Computed values

Compound & System & Method & Calculated band gap [eV] \\
\hline
Zr2O & (010) slab, ca. 8 Å thick, outermost zirconium exchanged for titanium & HISS & 0.00 \\